Calculated properties

1. rock-salt NbC, geometry optimized at the r²SCAN level: r2SCAN+SOC ρ₀λ product (constant mean free path approximation) 7.16 ×10⁻¹⁶ Ω m²
2. ScGe (space group Cmcm): RPBE (remark: not checked against measurements) ρ₀λ product along a (constant mean free path approximation) 50.1 ×10⁻¹⁶ Ω m², resistivity–mean free path product for transport along b, constant-λ approximation 29.8 ×10⁻¹⁶ Ω m², c-axis ρ₀λ figure of merit in the constant-mean-free-path approximation 7.60 ×10⁻¹⁶ Ω m², ρλ averaged over directions at constant λ 16.2 ×10⁻¹⁶ Ω m²
3. CuTi5Sb3 (space group No. 193), geometry optimized at the r²SCAN level: LAK ρ₀λ product along a (constant mean free path approximation) 32.4 ×10⁻¹⁶ Ω m², c-axis ρ₀λ figure of merit in the constant-mean-free-path approximation 14.6 ×10⁻¹⁶ Ω m², resistivity × mean free path (constant MFP, based on direction-averaged conductivity) 23.0 ×10⁻¹⁶ Ω m²
4. B2 RuHf (space group No. 221), geometry optimized at the r²SCAN level: PBEsol ρ₀λ product (constant mean free path approximation) 21.7 ×10⁻¹⁶ Ω m²
5. LuPtGa (space group Pnma), r2SCAN structure, axes b < a < c: PBEsol ρ₀λ product along a (constant mean free path approximation) 10.7 ×10⁻¹⁶ Ω m², resistivity–mean free path product for transport along b, constant-λ approximation 13.2 ×10⁻¹⁶ Ω m², c-axis ρ₀λ figure of merit in the constant-mean-free-path approximation 22.5 ×10⁻¹⁶ Ω m², resistivity × mean free path (constant MFP, based on direction-averaged conductivity) 14.1 ×10⁻¹⁶ Ω m²
6. C15 Cu2Mg, geometry optimized at the r²SCAN level: HSE06 ρ₀λ product (constant mean free path approximation) 7.73 ×10⁻¹⁶ Ω m²
7. Mo2SbS2 (space group P21/m), r2SCAN structure, axes b < a < c: LAK resistivity × mean free path (constant MFP, based on direction-averaged conductivity) 28.1 ×10⁻¹⁶ Ω m²
8. B2 YCd (space group Pm-3m), r2SCAN structure: r²SCAN ρ₀λ product (constant mean free path approximation) 12.9 ×10⁻¹⁶ Ω m²